Computed values

optB88-vdW//r2SCAN+rVV10 run on bare Mo(110) slab, reaction MoOCl4 → MoOCl3* + Cl* at a full inhibitor layer of acetylacetone (enol) (bound by Hacac → C5H7O2* + ½ H2; 3.3 per nm²), 1.54 nm² of surface per supercell (remark: not checked against measurements; a product has no bond to the surface, and might desorb) finished: reaction energy (from the separated reactants to the adsorbed products) = -1.50 eV
RPBE//rev-vdW-DF2 run on reaction Ru(cyclo[CCHCHCHCH])(Cp)* → Ru(Cp)* + cyclo[CCHCHCHCH]* on Ru(10-15) (remark: this method puts whole depositions too far uphill) finished: reaction energy (each species adsorbed separately) = -0.79 eV